Computed values

1. triclinic CaCrP2O7 in P-1: r²SCAN+U shifted to the HSE06 gap principal index of refraction at λ = 589 nm with vibration direction 40° from c 1.65, refractive index at 589 nm in a direction 50° from the a axis 1.67, n(589 nm) at 42° from the b axis 1.68